Computed values

| formula | case | theory | remark | result |
|---|---|---|---|---|
| Cl-segregated Ir(111)/wz-AlN(000-1) coincidence interface, N-terminated | one solute per 0.77 nm² of interface, lattice-matched at 4:3 surface cells with a 30° twist, mismatch strain of 1% and 1% taken up by AlN | r2SCAN | not checked against measurements; an idealized interface, with no sites tried inside the AlN | segregation energy from a substitutional site in bulk Ir (negative if bound) (most stable site) -2.88 eV |
| Ir (fcc) sigma-9 (114)[1-10] symmetric tilt boundary containing Mn | replacing Ir at the most compressed boundary site, coverage of one solute atom per 1.25 nm² | r2SCAN | this method missed its lab check | segregation energy from a substitutional site in bulk Ir (negative if bound) 0.05 eV |